{"compound": "V_O with 2 N substituted for 2 adjacent O near the amorphous SiO2/amorphous InGaZnO4 interface (model 2)", "system": "0.5 Å into the amorphous InGaZnO4 from interface 2", "method": "HSE06", "remark": "one site in one model; shallow levels aren't counted; the defect moves or rebonds away from this site; includes a wider rearrangement of the stack", "stable charge state at the a-InGaZnO4 VBM [e]": 4, "thermodynamically stable charge state for EF at the a-InGaZnO4 CBM [e]": 0.00}